DFT results

compound & space group & system & method & work function [eV] \\
\hline
Nb6 Ni7(10$\bar{1}$1) slab & R$\bar{3}$m & film thickness 4.1 Å & HISS & 4.04 \\